At the DFT (PBEsol) level, 211 MAX phase V2AlC shows a net moment of 0.0 μB/atom.

At the DFT (r2SCAN) level, TbPt2Sn [P6_3/mmc, hexagonal] shows a volume of 20 Å³/atom.

According to hybrid DFT (HSE06), YAg4Ir3(SO4)8 [C2/m, monoclinic] has a volume of 14 Å³/atom.

According to G0W0 with spin-orbit coupling, SrZnAsF [P4/nmm, tetragonal] has a calculated band gap of 1.8 eV.

At the DFT (r2SCAN) level, the neutral O vacancy in 1:2 ordered perovskite Ba3CaNb2O9 (O-rich) shows a defect formation energy of 6.3 eV.

According to DFT (r2SCAN), the (100) surface of Y4C5 [Pbam, orthorhombic] has a work function of 3.4 eV.

According to DFT (r2SCAN), Y6MgSi2S14 [P3, trigonal] has a net moment of 0.0 μB/atom.

According to DFT (r2SCAN), ordered MgSe0.2S0.8 [I4/mmm, tetragonal] has a density of 3.00 g/cm³, an energy above competing phases of 13 meV/atom and a cohesive energy of 3.91 eV/atom.

According to optB86b-vdW, SnS3 [P2_1/m, monoclinic] has a volume of 24 Å³/atom.

According to r²SCAN+rVV10, ZrGeSb [P4/nmm, tetragonal] has a density of 7.54 g/cm³, an energy above competing phases of 2 meV/atom, a cohesive energy of 4.96 eV/atom and a states at Fermi level of 0.31 per eV per atom.

According to BEEF-vdW, on RPBE's structures, the (101) surface of TmRhZn [Pnma, orthorhombic] (slab: large) has an adsorption energy of C by BEEF-vdW of 2.53 eV.

According to r²SCAN+rVV10, the (131) surface of LiB6C [Amm2] (remark: may be polar) has a surface energy of 3.3 J/m2.